Simulation summary

- orthorhombic CaMg₂Rh(010) surface (No. 62), 3.9 Å thin film: optPBE-vdW D(E) averaged from about 0.2 eV below to about 0.2 eV above E_F 0.479 states/eV per atom
- Bi2Si3O9 (P63/m), In substituting for Si, 1 in 6: r2SCAN calculated width of the largest electronic gap close to E_F 4.144 eV, calculated E_gap (HOMO-LUMO) 0.000 eV
- monoclinic ordered Mg₀.₅Hg₀.₂₅Zn₀.₂₅Se (No. 8): MACE-MPA-0 (machine-learned potential) atomic volume 27 Å³ per atom
- monoclinic Hf₂ZrSnSe₈ (No. 10), S_Se center (site 2 of 4), 1 of 16 replaced: rVV10 substitution energy E_sub -0.5 eV
- In3AlAs2Sb2 (P3m1), Ge substituting for Sb (site 2 of 2), 1 in 8: AM05 (remark: doubtful: it includes the strain energy of another functional's geometry) substitution energy E_sub 0.4 eV
- trigonal Mg₂PbS₃(112̄0) surface (No. 164), 5.7 Å thin film: WC E_vac − E_VBM 4.5 eV
- tetragonal Ba₂YAg₃Bi₄ (No. 115): PBEsol D(E) averaged from about 0.4 eV below to about 0.4 eV above E_F 0.441 states/eV per atom
- monoclinic V₄Mo₅(110) surface (No. 12), 7.4 Å thin film: r2SCAN D(E) averaged from about 0.2 eV below to about 0.2 eV above E_F 0.905 states/eV per atom